{"compound": "(11-20) rhombohedral ordered Ga0.4Al0.6P0.2Sb0.8 surface", "space_group": "R3m", "system": "4.2 Å thick film", "method": "r²SCAN", "average distance from each atom to its closest neighbor [Å]": 2.516, "film thickness t from the outermost nuclear positions [Å]": 2.860, "shortest interatomic distance d_min [Å]": 2.287}
{"compound": "(11-20) rhombohedral aluminum carbide surface", "system": "6.7 Å thick film", "method": "WC", "calculated lowest direct band-gap energy E_dir [eV]": 1.657}
{"compound": "rhombohedral ordered ScIn0.5Al0.5O3", "space_group": "R3", "system": "neutral hydrogen in an interstitial position, supercell of 40 atoms", "method": "r²SCAN", "maximum change in position of a host atom [Å]": 0.292}
{"compound": "CoPtAl2", "space_group": "P21", "system": "(001) surface, 14.2 Å film", "method": "PBEsol", "surface formation energy [J/m2]": 2.40}
{"compound": "rhombohedral Co3PdSi4", "space_group": "R3", "method": "PBEsol", "atomic volume [Å^3/atom]": 11.4}
{"compound": "Cd2Zn2S3Se", "space_group": "Pmm2", "system": "neutral S vacancy (next to 2 Cd and 2 Zn), 32-atom cell, from the pure elements", "method": "LDA", "ΔEf [eV]": 3.24}
{"compound": "(11-20) hexagonal CaIn2P2 surface", "space_group": "P6_3/mmc", "system": "8.0 Å thick film", "method": "PBEsol", "average distance from each atom to its closest neighbor [Å]": 2.566, "film thickness t from the outermost nuclear positions [Å]": 6.209, "shortest interatomic distance d_min [Å]": 2.452}
{"compound": "SnGe2Sb6S3Te9", "space_group": "Cm", "system": "neutral Te vacancy (site 6 of 6), 42-atom cell", "method": "r2SCAN+rVV10", "average outward relaxation of the first-neighbor shell around the defect [Å]": -0.296, "maximum change in position of a host atom [Å]": 0.579}